First-principles data

[DFT (PBEsol)] TiCo5 (space group Cm, monoclinic): mean density of states in a window of roughly ±0.2 eV centred on EF = 0.968 states/eV per atom, spin polarisation in the vicinity of the Fermi level = -28.43 %, G_VRH = 87.97 GPa, isotropic Young's modulus in the Voigt–Reuss–Hill (VRH) scheme = 232.7 GPa, largest atomic spin magnetic moment = 1.271 μB, Hill-averaged Poisson ratio = 0.322
[HSE06 hybrid DFT] Co4Pd3Ni3 (space group P3m1, trigonal), uniaxial strain ε = -1% along [11-20]: mean density of states in a window of roughly ±0.2 eV centred on EF = 0.332 states/eV per atom, spin polarisation in the vicinity of the Fermi level = -29.81 %, largest atomic spin magnetic moment = 2.257 μB
[optPBE-vdW] Y5O (space group R-3m, rhombohedral): mean density of states in a window of roughly ±0.2 eV centred on EF = 0.939 states/eV per atom
[WC] Ti3Rh2Cu2Al (space group Pmm2, orthorhombic), (001) in-plane biaxial strain of +2.4%: mean density of states in a window of roughly ±0.2 eV centred on EF = 0.936 states/eV per atom
[DFT (PBEsol)] Ta5Nb3 (space group P4/mmm, tetragonal), (001) in-plane biaxial strain of +1.5%: mean density of states in a window of roughly ±0.2 eV centred on EF = 1.464 states/eV per atom, mean in-plane normal stress in the tension-positive convention = 4.060 GPa
[DFT-LDA] Fe4TiSi3 (space group P4/mmm, tetragonal), (001) in-plane biaxial strain of +1%: mean density of states in a window of roughly ±0.2 eV centred on EF = 0.279 states/eV per atom
[WC] La2PdAs2 (space group P63/mmc, hexagonal), pressurized to 1 GPa: mean density of states in a window of roughly ±0.2 eV centred on EF = 0.233 states/eV per atom
[DFT (PBEsol)] FeNb2Ga2 (space group P4/mbm, tetragonal): mean density of states in a window of roughly ±0.2 eV centred on EF = 0.602 states/eV per atom, spin polarisation in the vicinity of the Fermi level = 14.83 %, largest atomic spin magnetic moment = 2.056 μB
[SCAN] IrAgCu2Ga4 (space group P3m1): mean density of states in a window of roughly ±0.2 eV centred on EF = 0.215 states/eV per atom
[r2SCAN meta-GGA] La4CoBi2 (space group I4/mmm, tetragonal): mean density of states in a window of roughly ±0.2 eV centred on EF = 0.755 states/eV per atom
[DFT-LDA] CrPt4Ni3 (space group I4/mmm, tetragonal), uniaxial strain ε = -1.2% along [001]: mean density of states in a window of roughly ±0.2 eV centred on EF = 1.534 states/eV per atom, spin polarisation in the vicinity of the Fermi level = 8.33 %, largest atomic spin magnetic moment = 1.816 μB, MAE per atom (> 0 for easy axis) = -0.059 meV per atom, E_MCA/V (easy axis positive) = -0.747 MJ/m³, orbital contribution to the magnetic moment of the most magnetic element = 0.071 μB
[BLYP] La6InGa (space group P-6m2, hexagonal), pressurized to 1 GPa: mean density of states in a window of roughly ±0.2 eV centred on EF = 1.244 states/eV per atom